Simulation summary

- zinc-blende GaP in F-43m, Hg on Ga's site, charge 0, spin 1/2, about Cs symmetry, nucleus: Ga with 4 P at 2.33 to 2.37 Å, 2.33 Å from the atom with the most spin: DD-PBE0 on HSE06 geometries (remark: probably depends on the cell's size; sensitive to the k-mesh) net spin on the atom (in its Voronoi cell) 0.001 electrons
- oxygen vacancy with added hydrogen near the interface between Al2O3 and (001) germanium, 0.4 Å deep in a-Al2O3 from interface 1 (top (001) surface of Ge): HSE (remark: one site in one model; includes a wider rearrangement of the stack; not checked against measurements) binding energy (positive if bound) relative to interstitial H 5.8 Å into the amorphous Al2O3 (Fermi level at the VBM of Ge) 0.03 eV, binding energy (positive if bound) relative to interstitial H 5.8 Å into the amorphous Al2O3 (Fermi level at mid-gap of Ge) 0.03 eV
- β-ZrF4(100) with one additional formula unit of ZrF4, reaction Zr(CH3CN)* + CH3CN(g) → Zr(CH3CN)2* at the added Zr atom (originally bonded to 6 F), in-plane supercell area: 1.54 nm2: r2SCAN+rVV10 (remark: not checked against measurements) reaction energy of the ligand's uptake -1.31 eV
- crystalline Fe(C11H18NS)(C5H5), molecular crystal in P21/c with Z = 4 in the primitive cell, ordered approximant of a disordered structure: rev-vdW-DF2 mean Fe-C bond length 2.038 Å, shortest intermolecular C-H contact 2.65 Å, shortest intermolecular H-H contact 2.12 Å, shortest intermolecular S-H contact 2.89 Å
- HfZrO4 (HZO) in Pc, complex formed by an aluminum atom occupying a hafnium lattice site and a fluorine atom occupying an oxygen lattice site, polar orthorhombic phase, Hf and Zr in alternate (001) planes, charge -1, spin 1/2, on the O site with 2 Hf and 1 Zr at a mean 2.11 Å, about C1 symmetry, nucleus: Zr with 6 O at 2.05 to 2.25 Å and 1 F at 2.56 Å, with the most spin: DD-PBE0 on HSE06 geometries (remark: hardly checked against measurements for such a metal; much of the isotropic part may be the PAW potential's error; the isotropic part is numerically unsure by about 3 MHz; the orbital term is left out, and may be large; the isotropic part lacks core polarization) isotropic ⁹¹Zr hyperfine coupling a 53.8 MHz
- the product complex of the gas-phase protolysis Ir(Me-amd)(CO)2 + HCOOH → Ir(HCOO)(CO)2 + HMe-amd, singlet; HMe-amd: N,N'-dimethylacetamidine, Me-amd: N,N'-dimethylacetamidinate: ωB97X-D3(BJ) Ir-N distance (bond that the reaction breaks) 2.10 Å, Ir-N Mayer bond order (bond that the reaction breaks) 0.49, H-O distance (bond that the reaction breaks) 3.10 Å, H-O Mayer bond order (bond that the reaction breaks) 0.00, Ir-O distance (bond that the reaction forms) 2.07 Å, Ir-O Mayer bond order (bond that the reaction forms) 0.51
- monoclinic HfO2 in P21/c, Lu on Hf's site next to Ti on Hf's site, in its lowest form at each charge: HSEsol (remark: the supercell may bias an open shell's anisotropy; not checked against measurements) lowest principal value of the elastic dipole (positive if it expands the crystal) (charge +1, Fermi level at the valence band top) -3.2 eV, middle principal value of the elastic dipole (positive if it expands the crystal) (charge +1, Fermi level at the valence band top) -1.5 eV, highest principal value of the elastic dipole (positive if it expands the crystal) (charge +1, Fermi level at the valence band top) 1.8 eV
- the reaction CH2C(O)CHCC* + O* → CHC(O)CHCC* + OH* on Rh(100): r2SCAN+rVV10//rev-vdW-DF2 (remark: the same calculation in rev-vdW-DF2 missed its lab check; the barrier may be too low, as DFT didn't follow the whole path) activation barrier from the separately adsorbed reactants 1.50 eV
- solution-phase equilibrium C2H7NO + [Pb(C2H7NO)(H2O)4]²⁺ ⇌ [Pb(C2H7NO)2(H2O)]²⁺ + 3 H2O (solvent: water), ligand, in any protonation state: ethanolamine: ωB97M-V/C-PCM//B3LYP-D4 with no outer waters (remark: the same calculation in ωB97M-V/SMD missed its lab check) log10 of the binding constant at 25 °C 5.6
- InGaZnO4 (IGZO) in P2/m, complex formed by a lithium atom occupying a zinc lattice site and a tungsten atom occupying an indium lattice site, Ga and Zn ordered in rows, charge +1, spin 1/2, on the In site with 6 O at a mean 2.19 Å, about C1 symmetry, nucleus: Zn with 4 O at 1.94 to 2.06 Å, 3.51 Å from the atom with the most spin: DD-PBE0 on HSE06 geometries (remark: sensitive to the k-mesh; the isotropic part lacks core polarization) isotropic ⁶⁷Zn hyperfine coupling a 4.39 MHz, axial ⁶⁷Zn hyperfine coupling b (A∥ = a + 2b) 0.29 MHz
- reactant-side complex (gas-phase silylation, MoBr4 + SiH2Cl2 → Mo(SiHCl2)Br3 + HBr), on the triplet surface: ωB97X-D3(BJ) H-Br distance (bond that the reaction forms) 3.20 Å, H-Br Mayer bond order (bond that the reaction forms) 0.00
- the reaction CHC(O)CHC(CH)O* + O* → CHC(O)CC(CH)O* + OH* on Ir(100): harmonic transition-state theory on optB88-vdW//rev-vdW-DF2 (remark: the same calculation in rev-vdW-DF2 missed its lab check on barriers) log10 of the forward rate constant in s⁻¹ (200 °C, per site at unit coverages) -3.1, log10 of the forward rate constant in s⁻¹ (300 °C, per site at unit coverages) -0.2, log10 of the forward rate constant in s⁻¹ (400 °C, per site at unit coverages) 1.7, log10 of the backward rate constant in s⁻¹ (300 °C, per site at unit coverages) -5.5
- Al3Ru2 in I4/mmm, sodium diffusion by exchange with a vacancy, substitutional on the Ru site, paired with V_Ru: optB86b-vdW on r2SCAN geometries (remark: the same calculation in r2SCAN missed its lab check; an upper bound) activation energy of diffusion at a fixed vacancy concentration 2.52 eV
- clean In2O3(111) surface of the bixbyite phase, ligand transfer O* + SOF2 → O-SOF* + F*, which hands F to a top In atom (originally bonded to 5 O), in-plane supercell area: 1.78 nm2: HSE06-D3(BJ)//r2SCAN+rVV10 (remark: not checked against measurements; a halogen has also taken the site of a surface O) reaction energy (from the separated reactants to the product, at the best site found) -2.17 eV
- gaseous Mo(NCMe), name: (acetonitrile)molybdenum: r2SCAN-D4//ωB97X-D3(BJ) (remark: not checked against measurements; a ground state's spin is unsure; the ion may have a lower form) adiabatic electron affinity 0.67 eV
- reaction Cu(P(CH3)3)(Cp)* → Cu(Cp)* + P(CH3)3* on Al-terminated θ-CuAl2(001) precovered with 15.9 Al per nm², periodic surface cell of 1.83 square nanometres: harmonic transition-state theory on RPBE//rev-vdW-DF2 (remark: may be too fast, as any rise to the separated fragments isn't counted) log10 of the reaction probability per collision from the gas (300 °C) -4.9
- amorphous Ga-Zn oxide (Ga:Zn = 1:1), Zn atom (bonded to 4 O; 3.88 Å from the defect) at an O vacancy with one H 2.2 Å away (charge -1; as H on metal; the missing O was bonded to 1 Ga and 3 Zn; the metals nearest to the vacant site are Zn at 1.5 Å, Zn at 1.9 Å, Zn at 2.1 Å, Ga at 2.3 Å and Ga at 3.4 Å): r²SCAN (remark: not checked against measurements; a learned potential made the glass; the structure isn't a minimum in HSE06; metals trap two of the electrons; without the cell's charged background, about 0.2 eV higher per unit of positive charge; with the core hole its sign may differ) initial-state Zn 1s binding-energy shift (relative to its element's mean in the defect-free film) -0.52 eV, initial-state Zn 1s binding-energy shift (relative to the same atom without the defect) -0.29 eV
- bare wurtzite ZnO(10-10) surface, C atom (in C9H21O3Ti; bonded to 3 H and C; C-C 1.52 Å; one of 2 alike) of the adsorbed product of the step Ti(OiPr)4 → Ti(OiPr)3* + OiPr*, adsorption density 0.75 nm⁻²: PBEsol ΔSCF on r2SCAN+rVV10 geometries (remark: not checked against measurements; the product may have lower forms) core-level C 1s binding-energy shift (relative to C bonded to 3 H and C in gaseous Ti(OiPr)4) 0.56 eV
- SiF4 adsorbed on Si-terminated TaSi2(10-12) precovered with 3.9 Cl per nm², 1.53 nm² cell: rev-vdW-DF2 longest F-Si bond length within the adsorbate 1.58 Å
- sapphire (alumina), cobalt interstitial, charge -1, atom: Al with 4 O at 1.77 to 2.02 Å and 1 Co at 2.07 Å, 2.1 Å from the defect: r²SCAN Bader charge of Al (ground state) 2.38 e, change in the Bader charge of Al (from the perfect crystal) -0.13 e
- bulk crystalline CuBr in F-43m, etch reaction CuBr(s) + PMe3(g) → CuBr(PMe3)(g): RPBE//r2SCAN+rVV10 (remark: only r2SCAN+rVV10 has a lab check's verdict) overall reaction energy per atom removed -0.73 eV
- gaseous ReI4, name: rhenium tetraiodide: binary-encounter-Bethe (BEB) theory on G0W0 levels//ωB97X-D3(BJ) (remark: not checked against measurements) total electron-impact ionization cross section at 8 eV 0.0292 Å², total electron-impact ionization cross section at 10 eV 0.920 Å², total electron-impact ionization cross section at 12 eV 3.75 Å², total electron-impact ionization cross section at 15 eV 9.48 Å², total electron-impact ionization cross section at 20 eV 16.6 Å², total electron-impact ionization cross section at 30 eV 24.5 Å²
- amorphous Ga-Zn oxide (Ga:Zn = 2:1), O atom (bonded to 3 Ga and 1 Zn at 1.91 to 2.10 Å), defect-free, quenched sample 3: HSE06 on r2SCAN geometries (remark: such values missed their lab check; a learned potential made the glass; the sign means little, as η is near 1) quadrupole coupling C_Q of ¹⁷O 2.81 MHz
- AlN(0001) with 3/4 ML of F (1 ML = one per top-layer Al atom), surface Al atom (bonded to 3 N, and to Cl of the adsorbate; 1.7 Å below the adsorbate-free surface's top heavy atom) beside intact adsorbed HCl, adsorption density 1.00 nm⁻²: r2SCAN+rVV10 (remark: the slab has an unscreened polarization field; at best metastable, as a reacted form is lower; a bond of the surface opens) shortest bond length Al-N 1.88 Å, longest bond length Al-N 1.89 Å, bond length Al-Cl (to the adsorbate) 2.31 Å